Simulation summary

Sc2Ru3Co (R-3m), -1% uniaxial strain along [0001] by GGA-PBEsol -> mean strain normal to the load axis 0.274 %